First-principles data

r2SCAN+rVV10 run on Pnma Ca2GeO4(100) on top of P2_1/c As2Se3(010) finished: work of separation = 0.41 J/m², closest atomic contact across the interface = 2.68 Å, interface dipole potential step ΔV = -0.77 eV
r2SCAN+rVV10 run on I4_1/amd ZrSiO4(110) on top of R-3m RbHoS2(10-14) finished: work of separation = 0.48 J/m², closest atomic contact across the interface = 2.42 Å, interface dipole potential step ΔV = 0.91 eV